rev-vdW-DF2 gives solid Ti(OCH2tBu)2(C6H6NO)2 (C6H6NO has SMILES [O-]Cc1ccccn1) (molecular crystal, space group Cc, 2 formula units per primitive cell) an average Ti-O bond distance of 1.895 Å, an average Ti-N bond distance of 2.256 Å, a shortest intermolecular O···H distance of 2.44 Å, a shortest intermolecular C···H distance of 2.78 Å, a shortest intermolecular d(H···H) of 2.25 Å and a shortest intermolecular Ti···C distance of 4.17 Å.